Simulation summary

- monoclinic ordered KAlSe1.5S0.5 in Pm, monoclinic: r2SCAN V/N 32 Å^3/atom
- tetragonal LaNiRhSn2 in P4/nmm, tetragonal: r2SCAN lattice constant a 4.453 Å, c lattice constant 10.54 Å, calculated density 8.549 g/cm3, average nearest-neighbor distance ⟨dNN⟩ 2.731 Å